DFT results

| Compound | Symmetry | System | Functional | Remark | Result |
|---|---|---|---|---|---|
| PtAg | P-6m2 | face: (0 0 1) | PBEsol | - | weighted surface energy of the Wulff shape 1.52 J/m2; Wulff area ratio A_{hkl}/A_total for the dominant form 32 %; Wulff shape flatness 1.04; crystal elongation from the Wulff construction 1; sphericity of the equilibrium crystal shape 0.94; formation energy E_f of 5 nm NPs 0.154 eV atom⁻¹ |
| monoclinic TiV2WO10 | Pc, No. 7 | - | r2SCAN | - | formation energy -2.6 eV atom⁻¹ |
| tetragonal YCuOBr2 | P4/nmm, No. 129 | - | r2SCAN | - | theoretical density 4.97 g/cm3; decomposition energy (negative if stable) 22 meV atom⁻¹; crystal binding energy relative to isolated atoms 4.77 eV atom⁻¹ |
| Al2SbAs | Pmm2 | interstitial H | r²SCAN+rVV10, against HSE06's band edges | - | formation energy of H_i⁺ at the VBM 1.82 eV |
| triclinic CaMg15Ge16AsN31 | P1, No. 1 | - | r2SCAN | - | mean atomic volume 12 Å3/atom |
| monoclinic NiIrGa2 | P21, No. 4 | - | r²SCAN+rVV10 | - | magnetic moment per atom 0.0 Bohr magnetons per atom |
| rhombohedral Li8TaNb7O24 | R3, No. 146 | - | HSE06 | - | theoretical band gap E_g 5.0 eV |
| tetragonal Na2Ho3Ir4Ge10 | P4/mbm, No. 127 | - | r2SCAN | 4f moments left out | magnetic moment per atom 0.0 Bohr magnetons per atom |
| Ti2TaZnC2 | P63/mmc | - | r2SCAN | - | formation energy -0.7 eV atom⁻¹ |
| triclinic Ba10LaMoSn4P12 | P1, No. 1 | - | r²SCAN+rVV10 | - | G 17 GPa; modulus of elasticity 43 GPa |
| tetragonal BaYHO2 | P4/mmm, No. 123 | - | r2SCAN | - | magnetic moment per atom 0.0 Bohr magnetons per atom |
| Mn3V3O8 | P-1 | - | r2SCAN | - | decomposition energy (negative if stable) -1 meV atom⁻¹ |
| rhombohedral Na2Ba5Mg3H18 | R-3, No. 148 | - | r2SCAN | - | G 23 GPa; modulus of elasticity 55 GPa |
| SrCaNi2B2N2 | P4/nmm | - | r²SCAN+rVV10 | - | K_0 129 GPa |
| monoclinic LiBiTiO4 | P2/c, No. 13 | - | r²SCAN+rVV10 | - | magnetic moment per atom 0.0 Bohr magnetons per atom |
| hexagonal Li11N4H | P63mc, No. 186 | - | r2SCAN | - | mean atomic volume 9 Å3/atom |